Calculated properties

Cd4ZnS5 (R3m) (+0.8% biaxial strain in the (0001) plane) was studied in HSE06, where its calculated direct gap E_g,dir equals 2.221 eV. C5H10N2O5 (C2/c) (at 1.5 GPa) was studied in DD-r2SCANH, where its calculated direct gap E_g,dir equals 8.829 eV. Within rVV10, C6H12Cl2HgN4Te3 (P-1) is found to have a calculated direct gap E_g,dir of 1.520 eV. GeClBr (C2/m) was studied in HSE06, where its calculated direct gap E_g,dir equals 3.383 eV.